Relaxed structures from a DFT study of a Ge vacancy near the interface of pseudomorphic Si0.5Ge0.5 on Si(001)

They can include metastable forms and reference structures, such as a clean host or a free molecule. Learned potentials proposed many of the starting structures, and made any amorphous part.

A periodic cell (Ge59Si180, charge +2), relaxed in r2SCAN:
239
Lattice="12.174 0 0 0 12.174 0 0 0 33.1968" pbc="T T T"
Ge 7.912 0.596 0.699
Si 11.593 1.818 0.683
Si 3.047 3.021 0.74
Si 6.675 4.264 0.681
Ge 10.345 5.469 0.671
Ge 1.834 6.67 0.72
Si 5.463 7.964 0.696
Ge 9.116 9.163 0.706
Ge 0.628 10.312 0.704
Si 4.269 11.572 0.735
Ge 0.026 0.024 2.121
Si 3.654 1.208 2.123
Ge 7.25 2.456 2.12
Ge 10.998 3.633 2.109
Si 2.412 4.82 2.118
Ge 6.072 6.111 2.063
Ge 9.783 7.32 2.134
Si 1.227 8.5 2.127
Si 4.891 9.763 2.106
Si 8.481 10.965 2.136
Si 1.866 0.611 3.522
Si 5.449 1.79 3.528
Ge 9.134 3.04 3.527
Si 0.631 4.259 3.531
Ge 4.23 5.474 3.507
Ge 7.904 6.724 3.531
Si 11.636 7.878 3.516
Ge 3.055 9.148 3.513
Si 6.686 10.361 3.516
Ge 10.323 11.556 3.513
Ge 1.227 2.428 4.95
Si 0.02 6.073 4.897
Si 3.639 7.306 4.907
Si 7.289 8.563 4.905
Ge 10.994 9.697 4.912
Si 2.462 11 4.916
Si 6.083 12.17 4.912
Ge 9.729 1.214 5.002
Ge 4.864 3.623 4.952
Ge 8.502 4.874 4.976
Si 7.859 0.609 6.335
Ge 1.837 6.671 6.324
Ge 5.474 7.9 6.283
Ge 9.134 9.074 6.327
Ge 0.643 10.411 6.346
Si 4.266 11.593 6.282
Si 11.584 1.813 6.382
Si 3.039 3.059 6.371
Si 6.693 4.22 6.36
Ge 10.403 5.475 6.363
Ge 3.659 1.217 7.747
Si 7.271 2.413 7.724
Si 11.01 3.626 7.74
Ge 4.843 9.766 7.7
Ge 8.561 10.974 7.728
Si 0.001 0.034 7.795
Si 2.455 4.862 7.751
Ge 6.086 6.063 7.753
Si 9.724 7.273 7.786
Ge 1.197 8.529 7.769
Si 5.491 1.858 9.143
Ge 9.144 3.012 9.082
Si 4.243 5.474 9.135
Si 7.919 6.682 9.143
Ge 6.711 10.321 9.124
Si 1.821 0.619 9.161
Ge 0.646 4.237 9.185
Ge 11.53 7.899 9.224
Ge 3.044 9.158 9.202
Si 10.379 11.542 9.16
Ge 6.126 0.018 10.525
Si 4.822 3.67 10.492
Ge 8.517 4.85 10.53
Ge 9.738 1.192 10.566
Si 1.28 2.402 10.592
Si 0.038 6.061 10.602
Ge 3.659 7.271 10.607
Ge 7.314 8.484 10.592
Si 10.915 9.763 10.594
Si 2.41 11.018 10.552
Ge 6.638 4.199 11.942
Ge 4.254 11.625 11.945
Si 7.896 0.633 11.994
Ge 11.611 1.804 11.988
Si 3.106 3.02 11.957
Ge 10.354 5.48 11.974
Si 1.841 6.609 12.004
Si 5.494 7.881 12.005
Si 9.113 9.205 11.994
Ge 0.615 10.368 11.961
Si 4.088 1.381 13.344
Si 0.121 0.024 13.405
Si 6.93 2.293 13.353
Ge 10.821 3.602 13.426
Si 2.423 4.777 13.38
Ge 6.026 6.034 13.424
Ge 9.673 7.348 13.377
Ge 1.24 8.473 13.355
Ge 4.921 9.764 13.358
Si 8.575 11.044 13.373
Ge 2.104 0.66 14.699
Si 8.839 3.009 14.74
Si 0.577 4.212 14.755
Si 4.275 5.178 14.83
Si 7.857 6.73 14.792
Ge 11.546 7.944 14.803
Ge 3.124 9 14.798
Ge 6.678 10.66 14.812
Si 10.423 11.613 14.753
Ge 9.683 1.252 16.144
Si 8.454 4.88 16.146
Si 5.939 0.457 16.217
Ge 1.261 2.425 16.174
Si 4.999 3.244 16.207
Ge 0.002 6.043 16.174
Si 3.704 7.1 16.176
Ge 7.263 8.633 16.169
Si 10.949 9.806 16.168
Ge 2.499 10.927 16.18
Si 11.555 1.83 17.537
Si 10.3 5.442 17.524
Si 5.454 7.893 17.546
Si 9.146 9.169 17.544
Si 0.602 10.364 17.536
Si 7.86 0.648 17.574
Si 3.102 3.015 17.586
Si 6.681 4.229 17.55
Si 1.857 6.668 17.556
Si 4.299 11.618 17.582
Si 12.154 0.007 18.903
Si 10.951 3.65 18.906
Si 2.462 4.86 18.923
Si 6.08 6.076 18.907
Si 9.732 7.301 18.873
Si 1.222 8.523 18.88
Si 4.874 9.74 18.9
Si 8.487 10.968 18.906
Si 3.621 1.206 18.978
Si 7.33 2.461 18.962
Si 11.567 7.905 20.24
Si 1.787 0.606 20.304
Si 5.48 1.833 20.293
Si 9.156 3.05 20.308
Si 0.614 4.256 20.261
Si 4.27 5.484 20.288
Si 7.92 6.69 20.256
Si 3.035 9.149 20.256
Si 6.69 10.335 20.279
Si 10.328 11.575 20.262
Si 1.198 2.442 21.648
Si 8.53 4.883 21.642
Si 0.002 6.091 21.619
Si 3.649 7.322 21.626
Si 7.303 8.51 21.631
Si 10.945 9.733 21.608
Si 2.415 10.953 21.642
Si 6.082 12.17 21.639
Si 9.74 1.213 21.651
Si 4.87 3.659 21.652
Si 7.909 0.604 23.002
Si 11.559 1.828 23.015
Si 3.036 3.049 22.999
Si 6.702 4.268 23.002
Si 10.358 5.487 22.997
Si 1.824 6.704 22.987
Si 5.477 7.915 22.994
Si 9.132 9.125 22.988
Si 0.59 10.342 22.993
Si 4.252 11.567 22.994
Si 3.644 1.222 24.356
Si 7.303 2.437 24.359
Si 10.949 3.66 24.364
Si 2.428 4.879 24.355
Si 6.082 6.092 24.36
Si 9.74 7.309 24.36
Si 1.204 8.523 24.356
Si 4.864 9.742 24.354
Si 8.519 10.951 24.356
Si 12.167 12.171 24.362
Si 1.823 0.61 25.718
Si 5.475 1.828 25.714
Si 9.127 3.046 25.724
Si 0.606 4.27 25.72
Si 4.257 5.48 25.717
Si 7.913 6.697 25.72
Si 11.562 7.916 25.727
Si 3.038 9.132 25.712
Si 6.693 10.346 25.716
Si 10.342 11.564 25.722
Si 6.082 0.002 27.074
Si 9.735 1.22 27.083
Si 1.214 2.442 27.077
Si 4.866 3.654 27.077
Si 8.515 4.871 27.084
Si 12.168 6.092 27.087
Si 3.643 7.308 27.075
Si 7.299 8.523 27.08
Si 10.95 9.744 27.087
Si 2.432 10.961 27.075
Si 7.907 0.61 28.439
Si 11.568 1.829 28.44
Si 3.043 3.046 28.438
Si 6.692 4.258 28.443
Si 10.344 5.478 28.445
Si 1.824 6.701 28.444
Si 5.472 7.909 28.434
Si 9.123 9.133 28.445
Si 0.611 10.354 28.438
Si 4.26 11.566 28.435
Si 0.01 0.009 29.802
Si 3.649 1.221 29.798
Si 7.295 2.432 29.807
Si 10.957 3.653 29.805
Si 2.437 4.876 29.801
Si 6.075 6.085 29.799
Si 9.726 7.306 29.803
Si 1.216 8.535 29.801
Si 4.865 9.738 29.79
Si 8.515 10.965 29.805
Si 11.56 7.919 31.149
Si 1.839 0.606 31.172
Si 5.466 1.828 31.17
Si 9.131 3.037 31.159
Si 0.621 4.253 31.159
Si 4.259 5.479 31.173
Si 7.897 6.696 31.161
Si 3.049 9.134 31.16
Si 6.684 10.35 31.156
Si 10.355 11.575 31.151
Si 9.766 1.225 32.525
Si 1.238 2.437 32.537
Si 4.845 3.649 32.543
Si 8.483 4.857 32.509
Si 0.005 6.093 32.49
Si 3.667 7.319 32.524
Si 7.274 8.526 32.517
Si 10.954 9.75 32.502
Si 2.473 10.961 32.533
Si 6.055 12.168 32.521

A periodic cell (Ge59Si180), relaxed in HSE06:
239
Lattice="12.174 0 0 0 12.174 0 0 0 33.1968" pbc="T T T"
Ge 7.908 0.6 0.693
Si 11.59 1.82 0.676
Si 3.042 3.02 0.734
Si 6.67 4.268 0.673
Ge 10.343 5.472 0.666
Ge 1.833 6.669 0.715
Si 5.463 7.969 0.689
Ge 9.114 9.167 0.701
Ge 0.627 10.312 0.699
Si 4.268 11.575 0.729
Ge 0.025 0.022 2.113
Si 3.652 1.207 2.115
Ge 7.247 2.457 2.112
Ge 10.996 3.63 2.101
Si 2.409 4.814 2.112
Ge 6.072 6.113 2.054
Ge 9.786 7.32 2.127
Si 1.229 8.497 2.121
Si 4.893 9.767 2.098
Si 8.48 10.966 2.128
Si 1.863 0.616 3.517
Si 5.442 1.792 3.522
Ge 9.126 3.046 3.525
Si 0.624 4.261 3.524
Ge 4.224 5.475 3.498
Ge 7.9 6.732 3.526
Si 11.638 7.88 3.512
Ge 3.054 9.154 3.508
Si 6.683 10.367 3.51
Ge 10.318 11.558 3.512
Ge 1.223 2.43 4.945
Ge 4.86 3.623 4.946
Si 0.021 6.073 4.887
Si 3.639 7.306 4.896
Si 7.291 8.569 4.893
Ge 10.999 9.697 4.905
Si 2.461 11.007 4.909
Si 6.079 12.172 4.901
Ge 9.723 1.214 4.995
Ge 8.502 4.879 4.971
Si 7.849 0.612 6.329
Ge 1.832 6.678 6.315
Ge 5.472 7.905 6.271
Ge 9.133 9.078 6.322
Ge 0.641 10.422 6.345
Si 4.262 11.6 6.275
Si 11.575 1.818 6.379
Si 3.032 3.067 6.367
Si 6.688 4.222 6.354
Ge 10.401 5.484 6.359
Ge 3.653 1.222 7.739
Si 7.265 2.414 7.711
Si 11.01 3.63 7.731
Si 2.454 4.869 7.741
Ge 6.089 6.067 7.741
Ge 4.841 9.768 7.685
Ge 8.562 10.976 7.714
Si 12.167 0.042 7.793
Si 9.726 7.278 7.782
Ge 1.196 8.533 7.765
Si 5.485 1.868 9.134
Ge 9.14 3.013 9.068
Si 4.238 5.488 9.12
Si 7.919 6.688 9.136
Ge 6.709 10.323 9.113
Si 1.81 0.628 9.156
Ge 0.644 4.243 9.178
Ge 11.525 7.905 9.227
Ge 3.04 9.168 9.198
Si 10.371 11.547 9.159
Ge 6.127 0.019 10.506
Si 4.816 3.684 10.471
Ge 8.516 4.851 10.516
Si 2.409 11.03 10.543
Ge 9.732 1.196 10.562
Si 1.281 2.408 10.589
Si 0.039 6.063 10.604
Ge 3.661 7.277 10.604
Ge 7.315 8.487 10.586
Si 10.913 9.772 10.595
Si 3.109 3.03 11.941
Ge 6.631 4.204 11.923
Ge 4.253 11.64 11.933
Si 7.886 0.641 11.987
Ge 11.607 1.81 11.986
Ge 10.346 5.484 11.971
Si 1.841 6.607 12.005
Si 5.493 7.886 12.009
Si 9.106 9.217 11.996
Ge 0.615 10.378 11.962
Si 4.145 1.412 13.316
Si 6.862 2.282 13.331
Si 0.143 0.038 13.409
Ge 10.795 3.598 13.431
Si 2.42 4.77 13.38
Ge 6.021 6.029 13.426
Ge 9.668 7.354 13.379
Ge 1.245 8.476 13.355
Ge 4.923 9.779 13.355
Si 8.578 11.062 13.374
Ge 2.144 0.678 14.7
Si 8.792 3.003 14.741
Si 0.564 4.208 14.754
Si 4.275 5.148 14.836
Si 7.845 6.737 14.799
Ge 11.543 7.95 14.807
Ge 3.13 8.994 14.804
Ge 6.668 10.696 14.815
Si 10.431 11.624 14.753
Ge 9.669 1.254 16.151
Ge 1.267 2.427 16.182
Si 5.007 3.204 16.236
Si 8.441 4.88 16.152
Ge 0.003 6.042 16.179
Si 3.711 7.084 16.184
Ge 7.256 8.653 16.174
Si 10.95 9.815 16.175
Ge 2.512 10.93 16.188
Si 5.926 0.493 16.253
Si 11.55 1.833 17.541
Si 10.293 5.438 17.527
Si 0.603 10.371 17.542
Si 7.856 0.649 17.597
Si 3.099 3.012 17.608
Si 6.678 4.224 17.568
Si 1.858 6.665 17.564
Si 5.452 7.889 17.557
Si 9.143 9.173 17.551
Si 4.299 11.619 17.607
Si 12.152 0.009 18.912
Si 10.953 3.65 18.914
Si 2.467 4.859 18.937
Si 6.08 6.074 18.918
Si 9.731 7.301 18.877
Si 1.225 8.524 18.885
Si 4.875 9.736 18.913
Si 8.487 10.967 18.921
Si 3.617 1.203 19
Si 7.337 2.462 18.982
Si 11.566 7.904 20.242
Si 1.781 0.605 20.317
Si 5.48 1.833 20.305
Si 9.16 3.051 20.322
Si 0.614 4.256 20.269
Si 4.27 5.486 20.302
Si 7.92 6.689 20.262
Si 3.033 9.148 20.266
Si 6.689 10.329 20.291
Si 10.326 11.574 20.272
Si 0.004 6.091 21.624
Si 3.65 7.322 21.636
Si 7.306 8.505 21.64
Si 10.947 9.73 21.613
Si 6.083 12.167 21.646
Si 9.744 1.212 21.661
Si 1.198 2.442 21.657
Si 4.873 3.658 21.661
Si 8.535 4.884 21.651
Si 2.415 10.95 21.651
Si 7.91 0.601 23.006
Si 11.56 1.827 23.022
Si 3.036 3.048 23.004
Si 6.705 4.267 23.007
Si 10.36 5.488 23.003
Si 1.824 6.703 22.992
Si 5.477 7.914 23
Si 9.134 9.122 22.993
Si 0.588 10.338 22.998
Si 4.251 11.565 22.999
Si 3.647 1.219 24.358
Si 7.306 2.434 24.361
Si 10.952 3.659 24.368
Si 2.43 4.877 24.357
Si 6.085 6.09 24.364
Si 9.745 7.307 24.365
Si 1.207 8.52 24.36
Si 4.868 9.74 24.357
Si 8.523 10.948 24.358
Si 12.17 12.168 24.365
Si 1.824 0.609 25.718
Si 5.476 1.827 25.714
Si 9.128 3.044 25.724
Si 0.607 4.268 25.722
Si 4.258 5.478 25.718
Si 7.915 6.696 25.72
Si 11.564 7.915 25.729
Si 3.039 9.131 25.712
Si 6.694 10.344 25.716
Si 10.344 11.563 25.723
Si 6.086 -0.001 27.072
Si 9.739 1.217 27.082
Si 1.217 2.439 27.076
Si 4.869 3.651 27.076
Si 8.518 4.868 27.083
Si 12.171 6.09 27.087
Si 3.646 7.305 27.073
Si 7.303 8.521 27.078
Si 10.954 9.742 27.087
Si 2.436 10.958 27.073
Si 7.907 0.609 28.436
Si 11.569 1.828 28.437
Si 3.044 3.046 28.436
Si 6.692 4.256 28.44
Si 10.344 5.477 28.443
Si 1.826 6.701 28.441
Si 5.473 7.907 28.43
Si 9.124 9.133 28.442
Si 0.613 10.354 28.435
Si 4.26 11.566 28.432
Si 0.013 0.006 29.797
Si 3.651 1.218 29.793
Si 7.297 2.428 29.803
Si 10.959 3.65 29.8
Si 2.44 4.874 29.797
Si 6.077 6.082 29.795
Si 9.728 7.303 29.798
Si 1.219 8.533 29.796
Si 4.868 9.735 29.783
Si 8.517 10.963 29.8
Si 11.56 7.92 31.142
Si 6.683 10.35 31.149
Si 10.356 11.575 31.145
Si 1.839 0.607 31.167
Si 5.464 1.828 31.164
Si 9.13 3.037 31.154
Si 0.62 4.253 31.153
Si 4.26 5.479 31.169
Si 7.896 6.696 31.156
Si 3.051 9.134 31.154
Si 9.768 1.223 32.516
Si 1.238 2.434 32.53
Si 4.844 3.647 32.537
Si 8.482 4.854 32.5
Si 0.006 6.091 32.481
Si 3.67 7.319 32.519
Si 7.276 8.525 32.509
Si 10.955 9.749 32.492
Si 2.476 10.959 32.526
Si 6.055 12.165 32.512

A periodic cell (Ge59Si180, charge -1, net moment 1 μB), relaxed in HSE06:
239
Lattice="12.174 0 0 0 12.174 0 0 0 33.1968" pbc="T T T"
Ge 7.909 0.6 0.695
Si 11.591 1.82 0.679
Si 3.042 3.02 0.736
Si 6.671 4.268 0.674
Ge 10.344 5.473 0.669
Ge 1.833 6.669 0.718
Si 5.463 7.969 0.692
Ge 9.114 9.167 0.704
Ge 0.627 10.312 0.702
Si 4.267 11.575 0.73
Ge 0.024 0.022 2.118
Si 3.652 1.208 2.119
Ge 7.248 2.457 2.116
Ge 10.997 3.631 2.105
Si 2.41 4.813 2.116
Ge 6.073 6.113 2.058
Ge 9.786 7.321 2.132
Si 1.229 8.497 2.126
Si 4.893 9.767 2.101
Si 8.48 10.967 2.132
Si 1.862 0.617 3.522
Si 5.442 1.792 3.525
Ge 9.128 3.046 3.531
Si 0.625 4.262 3.53
Ge 4.225 5.474 3.502
Ge 7.901 6.732 3.533
Si 11.638 7.881 3.519
Ge 3.054 9.155 3.514
Si 6.683 10.369 3.514
Ge 10.318 11.557 3.52
Si 6.079 -0.001 4.907
Si 0.021 6.073 4.896
Si 3.64 7.306 4.901
Si 7.29 8.571 4.897
Ge 11 9.697 4.915
Si 2.461 11.008 4.916
Ge 9.724 1.215 5.004
Ge 1.222 2.43 4.953
Ge 4.862 3.622 4.952
Ge 8.503 4.879 4.979
Si 7.847 0.614 6.336
Ge 1.835 6.68 6.322
Ge 5.472 7.906 6.277
Ge 9.13 9.079 6.33
Si 4.262 11.602 6.283
Si 11.576 1.818 6.393
Si 3.033 3.065 6.374
Si 6.689 4.221 6.362
Ge 10.402 5.481 6.371
Ge 0.642 10.425 6.357
Si 7.265 2.414 7.722
Si 2.454 4.867 7.747
Ge 6.088 6.067 7.747
Ge 4.843 9.769 7.692
Ge 8.563 10.98 7.722
Si 12.173 0.046 7.811
Ge 3.655 1.223 7.752
Si 11.006 3.627 7.75
Si 9.721 7.276 7.79
Ge 1.203 8.536 7.774
Si 5.486 1.87 9.148
Ge 9.134 3.01 9.091
Si 4.237 5.484 9.125
Si 7.916 6.681 9.148
Ge 6.709 10.329 9.12
Si 1.817 0.632 9.179
Ge 0.648 4.239 9.191
Ge 11.526 7.906 9.224
Ge 3.045 9.177 9.213
Si 10.37 11.552 9.171
Ge 6.128 0.02 10.52
Si 4.814 3.686 10.485
Ge 8.494 4.843 10.542
Ge 9.725 1.189 10.59
Si 1.29 2.414 10.616
Si 0.029 6.065 10.603
Ge 3.661 7.274 10.604
Ge 7.317 8.49 10.588
Si 10.924 9.771 10.594
Si 2.431 11.04 10.571
Si 7.877 0.629 12.017
Ge 11.608 1.811 12.001
Si 3.119 3.044 11.972
Ge 6.615 4.179 11.961
Ge 10.342 5.473 11.976
Si 1.826 6.622 11.998
Si 5.492 7.887 12.004
Si 9.121 9.205 11.989
Ge 0.618 10.389 11.966
Ge 4.269 11.669 11.976
Si 0.162 0.045 13.424
Si 4.194 1.456 13.371
Si 6.812 2.241 13.381
Ge 10.774 3.589 13.446
Si 2.404 4.805 13.383
Ge 6.005 6.038 13.428
Ge 9.669 7.343 13.381
Ge 1.244 8.489 13.357
Ge 4.941 9.774 13.357
Si 8.591 11.027 13.377
Ge 2.161 0.714 14.716
Si 8.771 2.964 14.757
Si 0.55 4.221 14.754
Si 7.858 6.681 14.797
Ge 11.542 7.95 14.805
Ge 3.116 9.056 14.802
Ge 6.724 10.567 14.836
Si 10.443 11.612 14.752
Si 4.218 5.28 14.853
Si 5.995 0.356 16.138
Si 4.932 3.35 16.118
Ge 9.668 1.225 16.158
Ge 1.265 2.454 16.188
Si 8.433 4.841 16.156
Ge 12.168 6.049 16.183
Si 3.679 7.175 16.183
Ge 7.287 8.565 16.175
Si 10.956 9.809 16.179
Ge 2.519 10.97 16.198
Si 11.549 1.831 17.533
Si 6.622 4.228 17.527
Si 10.285 5.43 17.525
Si 0.609 10.378 17.54
Si 7.839 0.592 17.571
Si 3.114 3.065 17.577
Si 1.848 6.683 17.567
Si 5.453 7.889 17.562
Si 9.152 9.153 17.554
Si 4.358 11.611 17.571
Si 12.157 0.013 18.908
Si 3.647 1.219 18.936
Si 7.307 2.445 18.919
Si 10.947 3.645 18.91
Si 2.453 4.868 18.935
Si 6.078 6.066 18.91
Si 9.736 7.291 18.882
Si 1.22 8.533 18.891
Si 4.876 9.741 18.909
Si 8.502 10.955 18.922
Si 11.565 7.902 20.247
Si 1.812 0.614 20.276
Si 5.48 1.833 20.282
Si 9.128 3.041 20.282
Si 0.606 4.261 20.266
Si 4.265 5.486 20.295
Si 7.911 6.69 20.258
Si 3.04 9.144 20.263
Si 6.693 10.327 20.286
Si 10.335 11.567 20.271
Si 9.735 1.215 21.64
Si 1.207 2.438 21.635
Si 4.871 3.654 21.647
Si 8.527 4.875 21.632
Si 0.001 6.088 21.627
Si 3.649 7.319 21.634
Si 7.306 8.507 21.639
Si 10.952 9.73 21.617
Si 2.422 10.959 21.632
Si 6.084 12.17 21.631
Si 7.908 0.603 22.996
Si 11.56 1.827 22.998
Si 3.037 3.046 22.994
Si 6.701 4.265 22.997
Si 10.35 5.483 22.993
Si 1.824 6.7 22.991
Si 5.476 7.913 22.997
Si 9.133 9.124 22.991
Si 0.599 10.342 22.989
Si 4.255 11.566 22.989
Si 3.647 1.218 24.351
Si 7.306 2.434 24.354
Si 10.954 3.655 24.355
Si 2.431 4.872 24.353
Si 6.085 6.087 24.358
Si 9.741 7.304 24.358
Si 1.211 8.522 24.354
Si 4.867 9.742 24.351
Si 8.522 10.951 24.353
Si 12.168 12.171 24.352
Si 1.822 0.61 25.71
Si 5.476 1.826 25.709
Si 9.13 3.043 25.716
Si 0.606 4.266 25.715
Si 4.258 5.476 25.714
Si 7.913 6.695 25.717
Si 11.564 7.915 25.72
Si 3.041 9.131 25.709
Si 6.694 10.346 25.712
Si 10.344 11.564 25.716
Si 6.085 0 27.069
Si 9.739 1.217 27.078
Si 1.217 2.438 27.071
Si 4.869 3.649 27.073
Si 8.52 4.867 27.078
Si 12.172 6.09 27.081
Si 3.647 7.304 27.069
Si 7.302 8.521 27.075
Si 10.953 9.741 27.08
Si 2.434 10.959 27.068
Si 7.907 0.609 28.433
Si 11.569 1.828 28.435
Si 3.044 3.045 28.433
Si 6.694 4.255 28.438
Si 10.345 5.477 28.439
Si 1.826 6.7 28.438
Si 5.473 7.907 28.428
Si 9.124 9.133 28.439
Si 0.612 10.354 28.431
Si 4.259 11.566 28.429
Si 0.013 0.005 29.795
Si 3.65 1.218 29.792
Si 7.298 2.428 29.802
Si 10.96 3.651 29.798
Si 2.44 4.873 29.795
Si 6.079 6.081 29.793
Si 9.728 7.303 29.796
Si 1.219 8.532 29.794
Si 4.867 9.735 29.782
Si 8.517 10.963 29.798
Si 11.56 7.919 31.141
Si 6.682 10.35 31.148
Si 10.355 11.575 31.145
Si 1.838 0.606 31.167
Si 5.464 1.828 31.164
Si 9.131 3.037 31.154
Si 0.621 4.253 31.153
Si 4.26 5.479 31.168
Si 7.897 6.696 31.156
Si 3.05 9.134 31.154
Si 9.768 1.223 32.517
Si 1.238 2.434 32.531
Si 4.844 3.647 32.538
Si 8.484 4.854 32.501
Si 0.006 6.091 32.482
Si 3.67 7.319 32.519
Si 7.276 8.525 32.51
Si 10.955 9.748 32.493
Si 2.475 10.958 32.527
Si 6.055 12.165 32.514
